Calculations on a free-standing 1.11 nm thick (111) film of Ir (space group Fm-3m) (5 atomic layers, with 7.8 Cl atoms/nm² adsorbed in an ordered layer on the top face, 300 K, current along [1-21]) with PBEsol on rescaled r²SCAN geometries (remark: not checked against measurements; the adsorbed atoms are so close that they probably repel and overlap) yield a ballistic conductance per unit width G/W of 22.0 G₀/nm, a ballistic conductance per unit area of 1.54 ×10¹⁵ S/m², a Sharvin conductance per unit area relative to the bulk value of 0.762, a σ/σ_bulk in the constant relaxation time approximation with τ = τ_bulk of 0.543 and a fraction of the adsorbate-free film's ballistic conductance along the same lattice direction of 0.864. Calculations on a freestanding 1.76-nm-thick (111)-oriented thin film of Rh (space group Fm-3m, No. 225) (thickness: 8 atomic layers, top-side adsorbate: ordered O at 8 atoms/nm², temperature: 300 K, transport direction: [1-21]) with r2SCAN (remark: not checked against measurements; magnetic here, unlike the bulk, perhaps spuriously; functionals differ widely on its moments) yield a conductance per unit width in the ballistic limit (Fermi energy shifted by -0.2 eV) of 36.8 G₀/nm, a conductance per unit width in the ballistic limit (Fermi energy shifted by -0.1 eV) of 36.2 G₀/nm, a conductance per unit width in the ballistic limit (Fermi energy shifted by +0.1 eV) of 34.9 G₀/nm and a conductance per unit width in the ballistic limit (Fermi energy shifted by +0.2 eV) of 34.4 G₀/nm. With r2SCAN, we obtain for a freestanding 0.77-nm-thick (100)-oriented thin film of NiSi (space group Pnma, No. 62) (12 atomic layers, Si termination top and bottom, bulk-truncated d12(Si–Ni) = 0.87 Å, ordered Cl adatoms (5.4 nm⁻²) on the top face only, 300 K, I ∥ [001]) (remark: not checked against measurements) a conductance per unit width in the ballistic limit (Fermi energy shifted by -0.2 eV) of 3.53 G₀/nm, a conductance per unit width in the ballistic limit (Fermi energy shifted by -0.1 eV) of 3.32 G₀/nm, a conductance per unit width in the ballistic limit (Fermi energy shifted by +0.1 eV) of 3.68 G₀/nm and a conductance per unit width in the ballistic limit (Fermi energy shifted by +0.2 eV) of 3.52 G₀/nm. With PBEsol on rescaled r²SCAN geometries, we obtain for a freestanding 0.75-nm-thick (100)-oriented thin film of RuAl (space group Pm-3m, No. 221) (thickness 5 atomic layers, two Al-terminated surfaces, plus an ordered top-side Cl adlayer, areal density 5.6 at./nm², T = 300 K, I ∥ [010]) (remark: not checked against measurements) a conductance per unit width in the ballistic limit (Fermi energy shifted by -0.2 eV) of 8.44 G₀/nm, a conductance per unit width in the ballistic limit (Fermi energy shifted by -0.1 eV) of 7.37 G₀/nm, a conductance per unit width in the ballistic limit (Fermi energy shifted by +0.1 eV) of 4.92 G₀/nm and a conductance per unit width in the ballistic limit (Fermi energy shifted by +0.2 eV) of 5.34 G₀/nm.